First-principles data

low-density a-InGaZnO$_{4}$ (ρ = 4.75 g/cm³), In atom (neighbours O at 2.03, 2.07, 2.11, 2.23 and 2.40 Å; nearest metal Ga at 3.02 Å), sample 1, generated by quenching, no defect introduced by r2SCAN meta-GGA (remark: not checked against measurements; a learned potential made the glass) → initial-state contribution to the In 1s binding energy shift from the average over In atoms in the defect-free film 0.02 eV
amorphous In-Ga-Zn oxide (In:Ga:Zn = 3:1:2), In atom (bonded to 6 O; 3.43 Å from the defect) at interstitial H (charge -1; as H on metal; nearest metals Zn at 1.7 Å, In at 1.9 Å, Ga at 2.4 Å, Zn at 3.2 Å and In at 3.3 Å) by r2SCAN meta-GGA (remark: not checked against measurements; a learned potential made the glass; usually not the lowest form at this charge; without the cell's charged background, about 0.2 eV higher per unit of positive charge; with the core hole its sign may differ) → initial-state contribution to the In 1s binding energy shift from the average over In atoms in the defect-free film 0.13 eV, initial-state In 1s core-level binding energy shift relative to the same atom in the defect-free structure -0.09 eV
amorphous In-Ga oxide (In:Ga = 1:1), In atom (bonded to 6 O; 3.42 Å from the defect) at an O vacancy holding one H (charge +1; as H on metal; the missing O was bonded to 3 In; nearest metals In at 2.0 Å, In at 2.1 Å, In at 2.5 Å, Ga at 3.2 Å and In at 3.5 Å) by r2SCAN meta-GGA (remark: not checked against measurements; a learned potential made the glass; without the cell's charged background, about 0.2 eV higher per unit of positive charge; with the core hole its sign may differ) → initial-state contribution to the In 1s binding energy shift from the average over In atoms in the defect-free film -0.19 eV, initial-state In 1s core-level binding energy shift relative to the same atom in the defect-free structure 0.17 eV
amorphous ternary oxide containing indium and gallium in a mole ratio of 1 to 2, In atom (with a share of the trapped electrons; neighbours O at 2.32, 2.33, 2.38, 2.43 and 2.61 Å; nearest metal In at 3.11 Å; 3.54 Å from the defect) at interstitial H (charge -1; as a hydroxyl; nearest metals Ga at 2.5 Å, In at 2.6 Å, Ga at 2.7 Å, In at 2.7 Å and In at 3.5 Å) by r2SCAN meta-GGA (remark: not checked against measurements; a learned potential made the glass; metals trap two of the electrons, and in HSE06 such forms are almost never as stable as charge +1; includes a lasting rearrangement of the glass; without the cell's charged background, about 0.2 eV higher per unit of positive charge; with the core hole its sign may differ) → initial-state contribution to the In 1s binding energy shift from the average over In atoms in the defect-free film 0.28 eV, initial-state In 1s core-level binding energy shift relative to the same atom in the defect-free structure -0.05 eV
amorphous indium gallium zinc oxide with an atomic ratio of In:Ga:Zn = 1:3:6, In atom (bonded to 6 O; 3.39 Å from the defect) at interstitial H (charge -1; as H on metal; nearest metals Zn at 1.7 Å, In at 1.8 Å, In at 2.7 Å, Zn at 3.3 Å and In at 3.4 Å) by r2SCAN meta-GGA (remark: not checked against measurements; a learned potential made the glass; usually not the lowest form at this charge; without the cell's charged background, about 0.2 eV higher per unit of positive charge; with the core hole its sign may differ) → initial-state contribution to the In 1s binding energy shift from the average over In atoms in the defect-free film -0.41 eV, initial-state In 1s core-level binding energy shift relative to the same atom in the defect-free structure -0.09 eV
amorphous In-Zn oxide (In:Zn = 5:1), In atom (bonded to 5 O; 2.26 Å from the defect) at an O vacancy holding one H (charge +1; as H on metal; the missing O was bonded to 4 In; nearest metals In at 2.2 Å, In at 2.3 Å, In at 2.5 Å, In at 2.7 Å and Zn at 2.9 Å) by r2SCAN meta-GGA (remark: not checked against measurements; a learned potential made the glass; without the cell's charged background, about 0.2 eV higher per unit of positive charge; with the core hole its sign may differ) → initial-state contribution to the In 1s binding energy shift from the average over In atoms in the defect-free film 0.09 eV, initial-state In 1s core-level binding energy shift relative to the same atom in the defect-free structure -0.03 eV
amorphous indium gallium zinc oxide with an atomic ratio of In:Ga:Zn = 5:1:3, In atom (bonded to 6 O; 2.79 Å from the defect) at interstitial H (charge +1; as a hydroxyl; nearest metals Zn at 2.4 Å, In at 2.5 Å, In at 2.8 Å, In at 3.0 Å and In at 3.1 Å) by r2SCAN meta-GGA (remark: not checked against measurements; a learned potential made the glass; without the cell's charged background, about 0.2 eV higher per unit of positive charge; with the core hole its sign may differ) → initial-state contribution to the In 1s binding energy shift from the average over In atoms in the defect-free film 0.14 eV, initial-state In 1s core-level binding energy shift relative to the same atom in the defect-free structure 0.03 eV
amorphous indium gallium zinc oxide with an atomic ratio of In:Ga:Zn = 4:1:1, In atom (bonded to 5 O; to 6 O without the defect; 2.54 Å from the defect) at an O vacancy (charge +2; the missing O was bonded to 4 In; nearest metals In at 2.3 Å, In at 2.3 Å, In at 2.5 Å, In at 2.6 Å and Ga at 3.7 Å) by r2SCAN meta-GGA (remark: not checked against measurements; a learned potential made the glass; without the cell's charged background, about 0.2 eV higher per unit of positive charge; with the core hole its sign may differ) → initial-state contribution to the In 1s binding energy shift from the average over In atoms in the defect-free film 0.33 eV, initial-state In 1s core-level binding energy shift relative to the same atom in the defect-free structure 0.53 eV